ZnMnSb₂ (space group P4/nmm, tetragonal) by PBEsol (remark: not the ground state) → net moment 0.00 μB/atom
Ag2NiP2O7 (space group C2/c) by r2SCAN → net moment 0.17 μB/atom
CrNbF₆ (space group I4/mmm, tetragonal), under biaxial strain of +1.5% in the (001) plane by PBE+U → net moment 0.38 μB/atom
europium-intercalated graphite (EuC₆) by PBEsol → net moment 0.99 μB/atom
Ba₂SnRuO₆ (space group Fm3̄m, cubic) by HSE06 → net moment 0.20 μB/atom
CoTiF₆ (space group Fm3̄m, cubic), (001) plane strained biaxially by -4.5%, remaining dimensions unchanged by HSE06 (remark: not the ground state) → net moment 0.38 μB/atom
CrTiZrN₃ (space group Imm2, orthorhombic), under biaxial strain of -2% in the (001) plane by PBE → net moment 0.36 μB/atom
LiNiHf₂F₁₁ (space group C2/m, monoclinic) by r2SCAN → net moment 0.13 μB/atom